Calculated properties

| crystal | space group | system | method | remark | result |
|---|---|---|---|---|---|
| Pd2YLa | Pm | - | rVV10+U | - | DOS near E_F (about ±0.4 eV) 0.720 states/eV per atom |
| TiNbZrN3 | P-3m1 | - | HSE06 | - | DOS near E_F (about ±0.4 eV) 0.211 states/eV per atom |
| InAg4Au | Pm | - | PBEsol | - | DOS near E_F (about ±0.4 eV) 0.277 states/eV per atom; highest Gamma-point phonon wavenumber of the calculated cell 185.5 cm-1 |
| Ga3NiRu2 | P4/mmm | - | optB86b-vdW | - | DOS near E_F (about ±0.4 eV) 0.601 states/eV per atom |
| NiSi2 | Pnnm | - | r2SCAN | - | DOS near E_F (about ±0.4 eV) 0.300 states/eV per atom |
| W2TaN3 | P31m | - | HSE06 | - | DOS near E_F (about ±0.4 eV) 0.367 states/eV per atom |
| In2Pt | Fm-3m | - | WC | doubtful | DOS near E_F (about ±0.4 eV) 0.357 states/eV per atom |
| ZrLu2P3 | I4/mmm | - | rev-vdW-DF2 | - | DOS near E_F (about ±0.4 eV) 0.267 states/eV per atom |
| BaLaTeS | C2/m | - | r2SCAN | - | DOS near E_F (about ±0.4 eV) 0.481 states/eV per atom; highest Gamma-point phonon wavenumber of the calculated cell 205.2 cm-1; energy relative to the composition-weighted average of BaLaTe2 and BaLaS2 in their R-3m forms 56.59 meV per atom |
| Al7P2N3Sb2 | R3m | - | HSE06 | - | DOS near E_F (about ±0.4 eV) 0.165 states/eV per atom |
| PbPtMg2Sr | Fmm2 | - | HSE03 | - | DOS near E_F (about ±0.4 eV) 0.518 states/eV per atom |
| Cu2PtNiSr4P4 | Imm2 | under biaxial strain of +2% in the (001) plane | HSE06 | doubtful | DOS near E_F (about ±0.4 eV) 0.193 states/eV per atom |
| In3Ru6TaZr2 | Cmmm | - | PBEsol | - | DOS near E_F (about ±0.4 eV) 0.544 states/eV per atom; modulus of rigidity (Hill average) 92.05 GPa; isotropic Young's modulus in the Voigt–Reuss–Hill (VRH) scheme 239.9 GPa; highest Gamma-point phonon wavenumber of the calculated cell 236.3 cm-1; energy relative to the composition-weighted average of TaRu2In and ZrRu2In in their P4/mmm forms -13.71 meV per atom; Poisson's ratio (Hill) 0.303 |
| AlCr2B2 MAB phase | - | - | r2SCAN | - | DOS near E_F (about ±0.4 eV) 0.566 states/eV per atom; highest Gamma-point phonon wavenumber of the calculated cell 886.4 cm-1 |
| Cu5AuAg2 | Cmmm | - | PBEsol | - | DOS near E_F (about ±0.4 eV) 0.294 states/eV per atom; modulus of rigidity (Hill average) 46.60 GPa; isotropic Young's modulus in the Voigt–Reuss–Hill (VRH) scheme 127.0 GPa; highest Gamma-point phonon wavenumber of the calculated cell 221.2 cm-1; energy relative to the composition-weighted average of Au3Cu5 and Ag3Cu5 in their Cmmm forms 0.799 meV per atom; Poisson's ratio (Hill) 0.362 |
| In3TiAl2Sb6 | Pmm2 | - | LDA | - | DOS near E_F (about ±0.4 eV) 0.342 states/eV per atom; DOS spin polarization near E_F 61.40 %; largest atomic spin magnetic moment 0.974 Bohr magnetons |
| CeCoSi3 | Fmm2 | - | r2SCAN | - | DOS near E_F (about ±0.4 eV) 1.207 states/eV per atom; highest Gamma-point phonon wavenumber of the calculated cell 407.6 cm-1 |
| AlZn4La6Si | I4/mmm | - | PBEsol | - | DOS near E_F (about ±0.4 eV) 0.832 states/eV per atom |
| Mo10TiTa | C2/m | - | r2SCAN+SOC | - | DOS near E_F (about ±0.4 eV) 0.475 states/eV per atom; energy relative to the composition-weighted average of TiMo5 and TaMo5 in their Cmmm forms -1.526 meV per atom |
| Ag4PtPdY6 | I4/mmm | - | LDA | - | DOS near E_F (about ±0.4 eV) 0.762 states/eV per atom |
| TiSe3 | P21/m | - | LDA | - | DOS near E_F (about ±0.4 eV) 0.220 states/eV per atom |
| Zn3LiPd2Y6 | I4mm | fixed Y6Pd2LiAg3 cell | r2SCAN+SOC | - | DOS near E_F (about ±0.4 eV) 0.675 states/eV per atom |
| Pd2V3 | I4/mmm | - | WC | - | DOS near E_F (about ±0.4 eV) 0.908 states/eV per atom |
| Pb2Sn3Si3 | Amm2 | - | HSE06 | - | DOS near E_F (about ±0.4 eV) 0.090 states/eV per atom |